r2SCAN meta-GGA run on AlInSi₂O₇ (space group C2) finished: shear modulus (Hill average) = 70.85 GPa, Young's modulus (Hill average) = 188.4 GPa, highest zone-centre vibration of the computed cell = 1096 cm⁻¹, energy of mixing from In2Si2O7 and Al2Si2O7 in the C2/m structure = -7.256 meV/atom, Poisson's ratio (Hill average) = 0.329, longitudinal speed of sound in a polycrystal = 7.969 km/s
MACE-MPA-0 (machine-learned potential) run on NbIrAgPt (space group Pmmm) finished: shear modulus (Hill average) = 85.75 GPa, Young's modulus (Hill average) = 228.3 GPa, Poisson's ratio (Hill average) = 0.331, longitudinal speed of sound in a polycrystal = 4.711 km/s, transverse speed of sound in a polycrystal = 2.367 km/s, elastic Debye temperature = 314.0 K